Computed values

Formula; System; Theory; Remark; Result
near-interface oxygen vacancy in a-Al₂O₃/a-InGaZn₄O₇; 0.7 Å into the amorphous Al2O3 from interface 1; DFT-r2SCAN; "one site in one model; one charge is only metastable; includes a wider rearrangement of the stack; the same calculation in HSE06 missed its lab check"; transition level above valence band of amorphous InGaZn4O7 (+1/0) 1.56 eV
gallium on the hafnium site near the interface of a-HfO₂ on a-InGaZn₄O₇; 3.8 Å into the amorphous HfO2 from interface 1, at a site bonded to 7 O; TASK; "one site in one model; includes a wider rearrangement of the stack; its depth differs with its charge; the same calculation in HSE06 missed its lab check"; transition level above valence band of amorphous InGaZn4O7 (+1/-1) 0.51 eV